{"formula": "B in place of one Ni atom 1.7 Å below the ferromagnetic Ni(100) surface", "xc": "rev-vdW-DF2", "remark": "this method missed its lab check on pure metals", "substitution energy (B taken from gaseous BH3 minus 3/2 H2, Ni returned to ferromagnetic solid Ni) [eV]": -0.77, "segregation energy (from the like site 5.2 Å deep, negative if this site is favored) [eV]": -0.33}
{"formula": "MoCp(CO)2 adsorbed on Mo(111)", "xc": "optB88-vdW//rev-vdW-DF2", "remark": "the same calculation in rev-vdW-DF2 missed its lab check", "formation energy (against Mo(s), CH4(g), H2O(g) and H2(g)) [eV]": 5.44}
{"formula": "diffusion of the Sc self-interstitial along the coincidence interface of Al3Sc(111) with N-terminated TiN(111)", "case": "1:4 surface unit cells, twist angle 0°, in-plane strain in TiN of -3.4% and -3.4%", "xc": "r2SCAN", "remark": "this method missed its lab check; an idealized interface; the defect's lowest form includes an antisite, and might come apart; a path might leave an antisite behind", "migration barrier (along [10-1]) [eV]": 2.64, "migration barrier (along [-12-1]) [eV]": 2.64, "migration barrier in the easiest direction minus the bulk's [eV]": 1.84, "migration barrier in the easiest direction minus the bulk's, plus the segregation energy [eV]": -0.22}
{"formula": "two-atom system of uncharged Zn and Ba in free space", "case": "unrestricted formalism, lowest electronic state obtained", "xc": "scalar-relativistic ωB97M-V", "remark": "unlike r2SCAN's", "net number of unpaired spins (0.3 Å apart)": 2, "net number of unpaired spins (0.35 Å apart)": 2, "net number of unpaired spins (0.4 Å apart)": 2, "net number of unpaired spins (0.6 Å apart)": 2, "net number of unpaired spins (3 Å apart)": 0.00, "net number of unpaired spins (3.25 Å apart)": 0.00}
{"formula": "•Si≡C_3 centre near the polar-face 4H-SiC/SiO2 interface", "case": "0.8 Å into the 4H-SiC from interface 1, the Si face, (0001), of 4H-SiC against SiO2, total charge 0, reaction: Si-H → bare Si + H in a nearby bond", "xc": "r2SCAN", "remark": "one path at one site in one model; the bonds that change differ from those named; the reactants have a lower arrangement; a lower spin state wasn't relaxed; only H's modes are counted, with one too many at the saddle; the same calculation in HSE06 missed its lab check", "zero-point correction to the forward barrier (with hydrogen) [eV]": -0.032, "zero-point correction to the forward barrier (with deuterium) [eV]": -0.022, "zero-point correction to the reverse barrier (with hydrogen) [eV]": -0.019, "zero-point correction to the reverse barrier (with deuterium) [eV]": -0.013, "zero-point correction to the reaction energy (with hydrogen) [eV]": -0.013, "zero-point correction to the reaction energy (with deuterium) [eV]": -0.009}
{"formula": "gallium nitride", "case": "Cu at an interstitial site, charge state +1, free-carrier scattering neglected, defect concentration 1 × 10²⁰ cm⁻³, directionally averaged", "xc": "PBEsol (partly with r2SCAN force constants) + T-matrix and Boltzmann transport", "remark": "the same calculation in r2SCAN missed its lab check on dopants that give free carriers; the defect's scattering is probably a little low", "lattice thermal conductivity at 300 K (with only the defect's force-constant change, as if it had no mass) [W/(m K)]": 124}
{"formula": "α-germanium selenide", "case": "P at an interstitial site", "xc": "DD-RSH-CAM", "remark": "this charge state isn't settled", "distance from the P atom to its nearest neighbour, Se (charge +3) [Å]": 2.21, "distance from the P atom to its nearest neighbour, Se (charge +2) [Å]": 2.21, "distance from the P atom to its nearest neighbour, Se (charge 0) [Å]": 2.18, "distance from the P atom to its nearest neighbour, Se (charge -1) [Å]": 2.19}
{"formula": "Hf(NH)I* dissociation to HfNI* + H* on the HfN(100) surface exposing both Hf and N", "xc": "harmonic transition-state theory on optB88-vdW//rev-vdW-DF2", "remark": "the same calculation in rev-vdW-DF2 missed its lab check on barriers; the program warned about an electronic state; the barrier may be too low, as DFT didn't follow the whole path", "log10 of the forward rate constant in s⁻¹ (200 °C)": 2.1, "log10 of the forward rate constant in s⁻¹ (300 °C)": 4.0, "log10 of the forward rate constant in s⁻¹ (400 °C)": 5.3, "log10 of the backward rate constant in s⁻¹ (300 °C, per site at unit coverages)": 5.9}